C$_{20}$H$_{28}$AuS$_6$ [P$\bar{1}$] | r²SCAN+rVV10 | field gradient Vzz (Au): 14.6 ×10²¹ V/m² | field gradient's asymmetry (Au): 0.60 | quadrupole coupling size (Au): 193 MHz | highest NQR line (Au): 102 MHz
monoclinic Th2IrI2 [C2/m] | r²SCAN+rVV10 | field gradient Vzz (Ir): 19.6 ×10²¹ V/m² | field gradient's asymmetry (Ir): 0.95
Y$_2$Ni$_3$PtGe$_4$ [P$\bar{4}$m2] | r2SCAN | field gradient Vzz (Pt): -8.36 ×10²¹ V/m² | field gradient's asymmetry (Pt): 0.00
Na$_2$HgGeS$_4$ [I$\bar{4}$] | r²SCAN+rVV10 | field gradient Vzz (Hg): 10.4 ×10²¹ V/m² | field gradient's asymmetry (Hg): 0.01 | quadrupole coupling size (Hg): 97.7 MHz | highest NQR line (Hg): 48.8 MHz
La$_4$Cu [I4/m] | r2SCAN | field gradient Vzz (La): 7.07 ×10²¹ V/m² | field gradient's asymmetry (La): 0.01 | quadrupole coupling size (La): 35.2 MHz | highest NQR line (La): 7.55 MHz | field gradient Vzz (Cu): 0.72 ×10²¹ V/m² | quadrupole coupling size (Cu): 3.83 MHz
Y$_3$Au$_2$Ga$_7$ [Cmmm] | r2SCAN | field gradient Vzz (Au): -5.09 ×10²¹ V/m² | field gradient's asymmetry (Au): 0.69 | quadrupole coupling size (Au): 67.3 MHz | highest NQR line (Au): 36.2 MHz
TaPt$_3$Al$_2$ [P4/mmm] | r2SCAN | field gradient Vzz (Ta): 5.93 ×10²¹ V/m² | quadrupole coupling size (Ta): 455 MHz | highest NQR line (Ta): 97.4 MHz
Ru$_2$IrGa$_4$ [I4/mmm] | r2SCAN | field gradient Vzz (Ru): 2.66 ×10²¹ V/m² | field gradient's asymmetry (Ru): 0.84 | quadrupole coupling size (Ru): 29.6 MHz | highest NQR line (Ru): 8.04 MHz | field gradient Vzz (Ir): 16.6 ×10²¹ V/m² | field gradient's asymmetry (Ir): 0.00
Ni$_2$MnIrO$_8$ [Cmmm] | r²SCAN+U | field gradient Vzz (Ir): -21.8 ×10²¹ V/m² | field gradient's asymmetry (Ir): 0.24 | quadrupole coupling size (Ir): 430 MHz | highest NQR line (Ir): 217 MHz
FrPtTl [C2/m] | r2SCAN | field gradient Vzz (Pt): -10.2 ×10²¹ V/m² | field gradient's asymmetry (Pt): 0.20
TiV$_2$Au [Ama2] | r2SCAN | field gradient Vzz (Au): 1.20 ×10²¹ V/m² | field gradient's asymmetry (Au): 0.99
La$_2$Pd$_3$PtAl$_2$ [P3m1] | r2SCAN | field gradient Vzz (Pt): 22.0 ×10²¹ V/m² | field gradient's asymmetry (Pt): 0.00